{"formula": "WMo₆", "sg": "Fmmm", "case": "(001) plane strained biaxially by +0.75%", "xc": "PET-OMat-S (machine-learned potential)", "E_strained − E_unstrained [meV/atom]": 2.334, "mean in-plane stress (negative in compression) [GPa]": 3.066}
{"formula": "Nb₃VB₄", "sg": "Pm", "xc": "PET-OMat-S (machine-learned potential)", "ΔE_f [eV atom⁻¹]": -0.74}
{"formula": "ordered Mg₀.₅Zn₀.₅O", "sg": "P4̄m2", "case": "(001) plane strained biaxially by -1%", "xc": "r²SCAN", "E_strained − E_unstrained [meV/atom]": 0.815, "mean in-plane stress (negative in compression) [GPa]": -1.045}
{"formula": "LiInS2", "sg": "P3m1", "xc": "GGA-PBEsol", "remark": "doubtful", "cell parameter along the c axis [Å]": 6.545}
{"formula": "Na3AsSe3", "sg": "R3c", "xc": "SevenNet-l3i5+D3(BJ) (machine-learned potential)", "cell volume per atom [Å³/atom]": 23.9}
{"formula": "Ba₃MgP₂O", "sg": "P4/mmm", "xc": "GGA-PBE", "mass per unit volume [g/cm^3]": 3.737, "average distance from each atom to its closest neighbor [Å]": 2.577, "length of lattice vector a [Å]": 4.575, "cell parameter along the c axis [Å]": 10.91, "average distance from the Mg site to its 2 nearest neighbors [Å]": 2.387}
{"formula": "beta-WB", "sg": "Cmcm", "case": "+0.75% uniaxial strain along [001]", "xc": "MACE-MPA-0 (machine-learned potential)", "E_strained − E_unstrained [meV/atom]": 0.833, "applied uniaxial stress (σ > 0 for tension) [GPa]": 3.384}
{"formula": "LaSiGeNbO₈", "sg": "I4̄m2", "xc": "r²SCAN", "remark": "doubtful", "CBM effective mass [m0]": 3.02}
{"formula": "InAl₂P₃", "sg": "P3m1", "case": "at 4 gigapascals", "xc": "HSE", "computed lowest direct bandgap [eV]": 2.847}
{"formula": "YLiOS", "sg": "P3m1", "xc": "MACE-MPA-0 (machine-learned potential)", "second-order elastic constant C44 [GPa]": 14.87, "Voigt-Reuss-Hill Poisson ratio ν_VRH": 0.348, "aggregate compressional wave velocity V_P [km/s]": 5.837, "shear sound speed (polycrystalline) [km/s]": 2.821, "θ_D from the mean sound velocity [K]": 359.4}
{"formula": "CdMnSeTe", "sg": "Cm", "xc": "r²SCAN", "remark": "doubtful", "hole effective mass (harmonic mean over directions) [m0]": 0.444}
{"formula": "BPO4", "sg": "P1", "case": "-3% biaxial strain in the (001) plane", "xc": "PET-MAD-S 1.6 (machine-learned potential)", "E_strained − E_unstrained [meV/atom]": 9.903, "mean in-plane stress (negative in compression) [GPa]": -5.619}